First-principles data

DD-RSH-CAM predicts that LiLaTi2O6 (R3) has a computed minimum direct band gap of 5.342 eV.
DFT-HSE06 predicts that ordered Sr2PCl0.5I0.5 (R-3m) has a computed energy gap of 2.30 eV.
DFT-r2SCAN predicts that Y4PdNi2Zn (R-3m) has a N(E) within ~0.2 eV of EF of 0.690 states/eV per atom, a GH of 32.14 GPa, a Hill Young's modulus EH of 85.55 GPa, a stiffness matrix element C11 of 127.5 GPa, a stiffness matrix element C12 of 62.63 GPa and a stiffness matrix element C13 of 63.22 GPa.
r2SCAN0 gives ordered Sc0.25Ga0.5Al0.25N (Pm) ([100]–[010] shear strain: +4.5%) a computed minimum direct band gap of 4.917 eV.